Simulation summary

BEEF-vdW gives the (10-10) surface of Mg3RhCu2 (P-3m1) (7.6 Å film) (remark: doubtful: it includes the strain energy of another functional's geometry) a specific surface energy of 1.24 J m-2.
HSE12s gives the (100) surface of PdAu2Sn6 (C2/m) (15.1 Å film) (remark: doubtful: it includes the strain energy of another functional's geometry) a specific surface energy of 0.66 J m-2.
PBEsol predicts that the (110) surface of ULi2Br6 (C2/m, No. 12) (11.3 Å thick) has a specific surface energy of 0.03 J m-2.
PET-OMAD-S (machine-learned potential) gives the (100) surface of Al5InAs6 (C2, No. 5) (12.2 Å thick) a specific surface energy of 0.77 J m-2.
PBEsol predicts that the (100) surface of LaSeO3F (P-1, No. 2) (9.2 Å thick) has a specific surface energy of 0.35 J m-2.
PET-MAD-S 1.6+D3(BJ) (machine-learned potential) predicts that the (010) surface of TaSrF7 (P2_1/m, No. 11) (3.6 Å thick) has a specific surface energy of 0.48 J m-2.
PBEsol gives the (110) surface of Cu2AgAu (Pmmm, No. 47) (4.4 Å thick) a specific surface energy of 1.23 J m-2.
r2SCAN predicts that the (110) surface of Ni4ZnAl3 (P4/mmm) (6.1 Å film) has a specific surface energy of 1.74 J m-2.
MACE-MPA-0 (machine-learned potential) predicts that the (100) surface of PuOs2Si2 (I4/mmm) (8.2 Å film) has a specific surface energy of 2.14 J m-2.
LDA predicts that the (110) surface of PtCa2As2 (C2/m, No. 12) (7.9 Å thick) (remark: doubtful: it includes the strain energy of another functional's geometry) has a specific surface energy of 1.09 J m-2.
HSE06 predicts that the (11-20) surface of InHf4C2Sb (P-6m2, No. 187) (6.7 Å thick) (remark: doubtful: it includes the strain energy of another functional's geometry) has a specific surface energy of 2.05 J m-2.
PBEsol predicts that the (001) surface of CuPt (I4_1/amd, No. 141) (20.9 Å thick) has a specific surface energy of 2.13 J m-2.
HSE06 gives the (100) surface of WTi5Ge2Si2 (Cmmm, No. 65) (5.3 Å thick) (remark: doubtful: it includes the strain energy of another functional's geometry) a specific surface energy of 1.98 J m-2.
vdW-DF2 predicts that the (100) surface of TiAl3-type Ni3Ta (3.6 Å thick) (remark: doubtful: it includes the strain energy of another functional's geometry) has a specific surface energy of 2.11 J m-2.
SevenNet-l3i5 (machine-learned potential) gives the (100) surface of Sr2CuO2ClI (I4mm) (9.9 Å film) a specific surface energy of 0.64 J m-2.
r2SCAN predicts that the (010) surface of V2TiHfO8 (Cmmm, No. 65) (9.9 Å thick) has a specific surface energy of 0.77 J m-2.
PBEsol predicts that the (10-10) surface of CuSc3Mg3Ge2 (P-62m, No. 189) (18.1 Å thick) has a specific surface energy of 1.36 J m-2.
MACE-MPA-0 (machine-learned potential) predicts that the (11-20) surface of SrCoSeO6 (P312) (4.9 Å film) has a specific surface energy of 0.60 J m-2.
PBEsol gives the (10-10) surface of In2Ag2MgSr (P-3m1, No. 164) (12.3 Å thick) a specific surface energy of 0.99 J m-2.
HSE06 gives the (11-20) surface of MgYAu4Zn2 (R-3m) (4.5 Å film) (remark: doubtful: it includes the strain energy of another functional's geometry) a specific surface energy of 0.95 J m-2.
PET-OMat-S (machine-learned potential) gives the (100) surface of SrHg2In2 (I4/mmm) (6.9 Å film) a specific surface energy of 0.47 J m-2.
r2SCAN predicts that the (100) surface of dititanium carbide (Pnma, No. 62) (5.0 Å thick) has a specific surface energy of 2.69 J m-2.
HSE06 predicts that the (10-10) surface of AuAg3Se2 (R32, No. 155) (6.3 Å thick) (remark: doubtful: it includes the strain energy of another functional's geometry) has a specific surface energy of 0.21 J m-2.
PET-OMat-S (machine-learned potential) predicts that the (111) surface of Co3V (Pm-3m, No. 221) (8.0 Å thick) has a specific surface energy of 2.49 J m-2.